In4Al3GaS4Se4 (space group Pm) by r²SCAN+D4 (remark: doubtful: it includes the strain energy of another functional's geometry) => energy of mixing from InGaSSe and InAlSSe in the Pm structure -2.724 meV/atom